transition-state theory on rev-vdW-DF2//r2SCAN+rVV10 gives the reaction HfCl4 → HfCl3* + Cl* at a full inhibitor layer of butyltrihydroxysilane (bound by Si(nBu)(OH)3 + OH* → SiC4H11O3* + H2O; 4.2 per nm²) on a-HfO₂ with an OH site density of 6.7 sites/nm² (1.19 nm² cell, gas at 10 Pa) (remark: not checked against measurements; a lower path may exist; from a constrained structure, not a true saddle; one patch of a glass that a learned potential made; the product can fall back, so it assumes a further step that takes 1 s; the reference layer relaxed to a lower form; the top is only an upper limit; the top may be a constrained point on the way into the layer; with estimated vibrations) a lg(r_net / s⁻¹) per site, competing pathways excluded, T = 150 °C of -18.1, a lg(r_net / s⁻¹) per site, competing pathways excluded, T = 250 °C of -17.2 and a lg(r_net / s⁻¹) per site, competing pathways excluded, T = 350 °C of -16.6.
transition-state theory on rev-vdW-DF2//r2SCAN+rVV10 gives the reaction Si-H* + SiH3Cl → Si-SiH3* + HCl on H-terminated Si₀.₅Ge₀.₅(100)-(2×1) (one H per dimer atom) (1.22 nm² cell, gas at 10 Pa) (remark: this method missed its lab check on sticking probabilities; one random arrangement of the alloy; with estimated vibrations) a lg(r_net / s⁻¹) per site, competing pathways excluded, T = 150 °C of -15.7, a lg(r_net / s⁻¹) per site, competing pathways excluded, T = 250 °C of -12.4, a lg(r_net / s⁻¹) per site, competing pathways excluded, T = 350 °C of -10.1 and a lg(r_net / s⁻¹) per site, competing pathways excluded, T = 450 °C of -8.4.
optB88-vdW//r2SCAN+rVV10 gives the reaction Ru(tmm)(CO)3 → Ru(tmm)(CO)2* + CO* (Ru(tmm)(CO)3 = tricarbonyl(trimethylenemethane)ruthenium) at a full inhibitor layer of 1,3-diisopropylimidazol-2-ylidene (bound by IiPr → C9H15N2* + ½ H2; 1.9 per nm²) on bare Ru(0001) surface (1.57 nm² cell) (remark: not checked against measurements; a spectator ligand has slipped on or left its metal; the inhibitors move aside, over an unknown barrier) a reaction energy to the adsorbed products, relative to the separated reactants of 0.28 eV.
r2SCAN+rVV10 predicts that the reaction [C2H5O]* + Mo(CO)6 → [C2H5O]Mo(CO)5* + CO at a full inhibitor layer of ethanol (bound by EtOH → C2H5O* + ½ H2; 6.7 per nm²) on pristine (100) surface of TiN (1.78 nm² cell) (remark: not checked against measurements; from a constrained structure, not a true saddle) has a transition-state energy referenced to the reactants at infinite separation of 3.77 eV.
optB88-vdW//r2SCAN+rVV10 predicts that the reaction Ru(tmm)(CO)3 → Ru(tmm)(CO)2* + CO* (Ru(tmm)(CO)3 = tricarbonyl(trimethylenemethane)ruthenium) on pristine (110) surface of NiAl (0.92 nm² cell) (remark: r2SCAN+rVV10 missed its lab check on barriers; a higher saddle may lie on the way; a lower path may exist; the adsorbed molecule has a nearly broken bond) has an activation barrier from the adsorbed state of 0.67 eV.
transition-state theory on optB88-vdW//r2SCAN+rVV10 gives the reaction [C4H9S]* + Ru(tmm)(CO)3 → [C4H9S]Ru(tmm)(CO)2* + CO (Ru(tmm)(CO)3 = tricarbonyl(trimethylenemethane)ruthenium) at a full inhibitor layer of diethyl sulfide (bound by Et2S → C4H9S* + ½ H2; 2.7 per nm²) on bare Cu(111) surface (1.48 nm² cell, gas at 10 Pa) (remark: not checked against measurements; an unconfirmed saddle; with estimated vibrations) a log10[k(250 °C)/s⁻¹] for the adsorbed precursor state reacting of -2.0 and a log10 γ (γ = reaction probability per collision) at 250 °C of -15.8.
transition-state theory on optB88-vdW//r2SCAN+rVV10 predicts that the reaction O-H* + Ru(EtCp)2 → O-Ru(EtCp)* + EtCpH (Ru(EtCp)2 = bis(ethylcyclopentadienyl)ruthenium) at a full inhibitor layer of acetylacetone (enol) (bound by Hacac + OH* → C5H7O2* + H2O; 2.5 per nm²), less one molecule per cell, on disordered RuO2 layer on Ru(0001), with 3.8 OH per nm² (a model of ruthenium's native oxide) (1.57 nm² cell, gas at 10 Pa) (remark: not checked against measurements; from a constrained structure, not a true saddle; its electronic state is in doubt; one patch of a glass that a learned potential made; with estimated vibrations) has a lg(r_net / s⁻¹) per site, competing pathways excluded, T = 150 °C of -13.3, a lg(r_net / s⁻¹) per site, competing pathways excluded, T = 250 °C of -8.8 and a lg(r_net / s⁻¹) per site, competing pathways excluded, T = 350 °C of -7.5.
transition-state theory on optB88-vdW//r2SCAN+rVV10 predicts that the reaction Hf(NEtMe)4 → Hf(NEtMe)3* + NEtMe* (Hf(NEtMe)4 = tetrakis(ethylmethylamido)hafnium) at a full inhibitor layer of butanethiol (bound by BuSH → C4H9S* + ½ H2; 6.1 per nm²) on bare W(110) surface (1.48 nm² cell, gas at 10 Pa) (remark: not checked against measurements; a surface atom is drawn up, over an unknown barrier; from a constrained structure, not a true saddle; the final products' energy is unknown; with estimated vibrations) has a lg(r_net / s⁻¹) per site, competing pathways excluded, T = 150 °C of -122.5, a lg(r_net / s⁻¹) per site, competing pathways excluded, T = 250 °C of -100.5 and a lg(r_net / s⁻¹) per site, competing pathways excluded, T = 350 °C of -85.5.
transition-state theory on optB88-vdW//r2SCAN+rVV10 predicts that the reaction Mo(NMe2)2(NMe2·H)* + H2 → MoH(NMe2)(NMe2·H)* + HNMe2 on amorphous Ta2O5 with 4.7 OH per nm², carrying the product of O-H* + Mo(NMe2)4 → O-Mo(NMe2)3* + HNMe2 (with further changes of bonds) (1.27 nm² cell, gas at 10 Pa) (remark: not checked against measurements; one patch of a glass that a learned potential made; the precursor's own reaction is doubtful; the slab has a lower form) has a lg(r_net / s⁻¹) per site, competing pathways excluded, T = 150 °C of -8.1, a lg(r_net / s⁻¹) per site, competing pathways excluded, T = 250 °C of -6.1, a lg(r_net / s⁻¹) per site, competing pathways excluded, T = 350 °C of -4.7 and a lg(r_net / s⁻¹) per site, competing pathways excluded, T = 450 °C of -3.7.
rev-vdW-DF2//r2SCAN+rVV10 gives the reaction MoO2Cl2 → MoO2Cl* + Cl* at a full inhibitor layer of aniline (bound by aniline + OH* → C6H6N* + H2O; 4.9 per nm²), less one molecule per cell, on (0001)-oriented wurtzite ZnO with a hydroxyl-terminated surface carrying 5.6 bridged OH groups/nm² (1.44 nm² cell) (remark: not checked against measurements; the polar slab has an unscreened field; the top may be a constrained point on the way into the layer; the top of the way in, as none of the reaction's own was located) a transition-state energy referenced to the reactants at infinite separation of 0.27 eV and an increase in TS energy caused by the inhibitor, relative to the uninhibited surface, each at its best site of 3.22 eV.
optB88-vdW//r2SCAN+rVV10 predicts that tetrakis(dimethylamido)hafnium adsorbed on a full inhibitor layer of aniline (bound by aniline → C6H6N* + H*; 2.7 per nm²) on pristine NiSi(010) in the Pnma setting, where b is the smallest lattice parameter (1.13 nm² cell) (remark: not checked against measurements; the slab has a lower form) has an energy of molecular adsorption, with negative values meaning bound of -1.32 eV.
transition-state theory on HSE06-D3(BJ)//r2SCAN+rVV10 predicts that the reaction O-H* + Ru(EtCp)2 → O-Ru(EtCp)* + EtCpH (Ru(EtCp)2 = bis(ethylcyclopentadienyl)ruthenium) at a full inhibitor layer of 3-hexyne (bound by hexyne + H* → C6H11*; 2.8 per nm²) on native cobalt oxide, modelled as wurtzite CoO(0001) with 5.7 bridging OH/nm² (1.40 nm² cell, gas at 10 Pa) (remark: not checked against measurements; from a constrained structure, not a true saddle; the final products' energy is unknown; with estimated vibrations) has a lg(r_net / s⁻¹) per site, competing pathways excluded, T = 150 °C of -87.0, a lg(r_net / s⁻¹) per site, competing pathways excluded, T = 250 °C of -70.6 and a lg(r_net / s⁻¹) per site, competing pathways excluded, T = 350 °C of -59.4.
r2SCAN+rVV10 predicts that the reaction O-H* + Mo(cht)(CO)3 → O-Mo(CO)3(cht·H)* (Mo(cht)(CO)3 = tricarbonyl(cycloheptatriene)molybdenum) on amorphous WO3 with 4.1 OH per nm² (a model of tungsten's native oxide) (1.46 nm² cell) (remark: one patch of a glass that a learned potential made) has a d_TS(H–C) of the bond formed in the reaction of 1.40 Å, a d_TS(Mo–O) of the bond formed in the reaction of 3.15 Å, an O–H separation at the saddle point for the bond that breaks of 1.28 Å, a TS imaginary frequency (lower bound) of 1310 cm^-1 and a ΔZPE‡ relative to the separated reactants of -0.11 eV.
transition-state theory on r2SCAN+rVV10 gives the reaction O-H* + SiHCl3 → O-SiHCl2* + HCl on a-Al₂O₃ with an OH site density of 7.2 sites/nm² (1.11 nm² cell, gas at 10 Pa) (remark: this method missed its lab check on sticking probabilities; a lower path may exist; an adduct forms first, over the path's highest saddle; includes a surface proton's move; one patch of a glass that a learned potential made; other bonds change too; the slab has a lower form) a lg(r_net / s⁻¹) per site, competing pathways excluded, T = 150 °C of 3.7, a lg(r_net / s⁻¹) per site, competing pathways excluded, T = 250 °C of 3.0, a lg(r_net / s⁻¹) per site, competing pathways excluded, T = 350 °C of 2.5 and a lg(r_net / s⁻¹) per site, competing pathways excluded, T = 450 °C of 2.2.
transition-state theory on r2SCAN+rVV10 gives H2 adsorbed on methylated amorphous SiO2 (a model of SiOCH), with 2.8 Si-CH3 and 1.4 OH per nm², carrying the product of Mo(CO)6 → Mo(CO)5* + CO (1.45 nm² cell, gas at 10 Pa) (remark: not checked against measurements; one patch of a glass that a learned potential made; the slab may have a lower form) a lg θ_eq for molecular adsorption at 250 °C, with no reactions considered of -7.4.
r2SCAN+rVV10 gives MoO2Cl2 adsorbed on bare β-Mo2N(001) (1.44 nm² cell) (remark: not checked against measurements; r2SCAN+rVV10's magnetism here may be an artefact; the slab has a lower form) an energy of molecular adsorption, with negative values meaning bound of -5.79 eV.
r2SCAN+rVV10 predicts that the reaction O-H* + Hf(NMe2)4 → O-Hf(NMe2)3* + HNMe2 (with further changes of bonds; Hf(NMe2)4 = tetrakis(dimethylamido)hafnium) on GaN(0001) with 75% of the surface Ga atoms bearing OH and 25% bearing H₂O (1.05 nm² cell) (remark: this method missed its lab check on barriers; a lower path may exist; the polar slab has an unscreened field; the slab has a lower form) has a transition-state energy referenced to the reactants at infinite separation of -0.80 eV.
r2SCAN+rVV10 gives the reaction MoO2Cl2 → MoO2Cl2* (between the inhibitors) at a full inhibitor layer of hexanethiol (bound by HexSH → C6H13S* + ½ H2; 5.9 per nm²) on bare Mo(110) (1.54 nm² cell) (remark: not checked against measurements; other bonds change too; the inhibitors move aside, over an unknown barrier) a reaction energy to the adsorbed products, relative to the separated reactants of -2.88 eV.
transition-state theory on HSE06-D3(BJ)//r2SCAN+rVV10 predicts that the reaction Si-H* + Ru(dmbd)(CO)3 → Si-Ru(CO)3(dmbd·H)* (Ru(dmbd)(CO)3 = tricarbonyl(2,3-dimethylbutadiene)ruthenium) on Si(100)-(2×1):NH₂,H (one pair per dimer, NH₂ confined to one side of the dimer row) (1.18 nm² cell, gas at 10 Pa) (remark: r2SCAN+rVV10 missed its lab check on sticking probabilities; the product can fall back, so it assumes a further step that takes 1 s; the saddle may be that of another motion; with estimated vibrations) has a lg(r_net / s⁻¹) per site, competing pathways excluded, T = 150 °C of -12.1, a lg(r_net / s⁻¹) per site, competing pathways excluded, T = 250 °C of -11.5, a lg(r_net / s⁻¹) per site, competing pathways excluded, T = 350 °C of -12.0 and a lg(r_net / s⁻¹) per site, competing pathways excluded, T = 450 °C of -12.4.
transition-state theory on optB88-vdW//r2SCAN+rVV10 predicts that HfCl4 adsorbed on a full inhibitor layer of (3-aminopropyl)triethoxysilane (bound by APTES → SiC9H22NO3* + H*; 1.7 per nm²), less one molecule per cell, on amorphous Si3N4 with 4.3 NH2 and 4.3 NH per nm² (1.16 nm² cell) (remark: not checked against measurements; one patch of a glass that a learned potential made; the slab has a lower form; with estimated vibrations) has an activation energy for molecular desorption from the Arrhenius equation at 250 °C of 2.35 eV, a log10 of the molecular desorption rate constant in s⁻¹ at 150 °C of -9.2, a log10 of the molecular desorption rate constant in s⁻¹ at 250 °C of -3.8 and a log10 of the molecular desorption rate constant in s⁻¹ at 350 °C of -0.2.
transition-state theory on r2SCAN+rVV10 gives the reaction O-H* + HfCp(NMe2)3 → O-Hf(NMe2)3* + CpH (HfCp(NMe2)3 = (cyclopentadienyl)tris(dimethylamido)hafnium) on hydroxylated hexagonal La2O3(0001), with 10.0 OH per nm² (1.20 nm² cell, gas at 10 Pa) (remark: this method missed its lab check on sticking probabilities; a lower path may exist; includes a rearrangement of the surface; other bonds change too; the slab has a lower form; the surface has many forms, and lower ones may exist; with estimated vibrations) a lg(r_net / s⁻¹) per site, competing pathways excluded, T = 150 °C of 1.7, a lg(r_net / s⁻¹) per site, competing pathways excluded, T = 250 °C of 0.3, a lg(r_net / s⁻¹) per site, competing pathways excluded, T = 350 °C of -0.6 and a lg(r_net / s⁻¹) per site, competing pathways excluded, T = 450 °C of -1.3.
rev-vdW-DF2//r2SCAN+rVV10 predicts that the reaction [C4H9O3P]H* + MoCl5 → [C4H9O3P]MoCl4* + HCl at a full inhibitor layer of butylphosphonic acid (bound by BuPO3H2 → PC4H10O3* + ½ H2; 4.8 per nm²) on bare Pt(111) surface (1.67 nm² cell) (remark: not checked against measurements; a chelated product may be lower) has a reaction energy from the separated reactants to the separated products of 0.64 eV.
transition-state theory on HSE06-D3(BJ)//r2SCAN+rVV10 predicts that bis(ethylcyclopentadienyl)ruthenium adsorbed on a full inhibitor layer of butylphosphonic acid (bound by BuPO3H2 + OH* → PC4H10O3* + H2O; 3.4 per nm²), less one molecule per cell, on amorphous MoO₃ with 4.1 OH/nm² (model of the native oxide on Mo) (1.46 nm² cell) (remark: not checked against measurements; its electronic state is in doubt; may be too low, as electrons probably enter the slab's coarsely sampled conduction band; one patch of a glass that a learned potential made; the reference layer relaxed to a lower form; with estimated vibrations) has an activation energy for molecular desorption from the Arrhenius equation at 250 °C of 0.82 eV, a log10 of the molecular desorption rate constant in s⁻¹ at 150 °C of 8.4, a log10 of the molecular desorption rate constant in s⁻¹ at 250 °C of 10.3 and a log10 of the molecular desorption rate constant in s⁻¹ at 350 °C of 11.6.